| Compound | Symmetry | System | Functional | Result | observed |
|---|---|---|---|---|---|
| PtSn4-type IrSn₄ | - | (010) plane strained biaxially by -2.4% | r2SCAN | energy difference ΔE with respect to the unstrained lattice 14.17 meV atom⁻¹; mean in-plane stress σ∥ (positive = tensile) -4.241 GPa | - |
| Zr₂CrWTa₄C₈ | P1̄, No. 2 | - | MACE-MPA-0 (machine-learned potential) | volume 11 Å³/atom | - |
| La₂Co₂ZnCd | P3̄m1, No. 164 | - | PBEsol | lowest Γ-point phonon frequency excluding acoustic modes (imaginary reported as negative) 25.75 1/cm | - |
| NaCuGa₂Te₄ | I4̄2m, No. 121 | - | HSE06 | calculated band-gap energy 0.7 eV | - |
| W₂IrPtNi₂ | P4mm, No. 99 | - | PBEsol | elastic modulus C44 159.2 GPa; VRH Poisson's ratio 0.317; polycrystalline longitudinal elastic wave velocity vl 5.030 km/s; shear sound speed (polycrystalline) 2.602 km/s; Debye characteristic temperature from elastic data 363.9 K | - |
| WS3 | Pbcn | at 0.5 GPa | TM | calculated band-gap energy 0.8 eV | - |
| h-WO₃ | P6/mmm, No. 191 | strained +3.38% in shear between [11̄00] and [0001] | evGW0@PBEsol | calculated minimum direct energy gap 2.348 eV | unstrained WO3 (P21/c): smallest direct gap = 3.5 eV (direct optical gap, photoelectrochemical) |
| YPt2B2C | I4/mmm | +2% uniaxial strain along [001], other dimensions held | r2SCAN+SOC | density of states within about 0.2 eV of the Fermi energy 0.352 states/eV per atom; energy difference ΔE with respect to the unstrained lattice 5.995 meV atom⁻¹; uniaxial stress (+ tensile, − compressive) 7.419 GPa | - |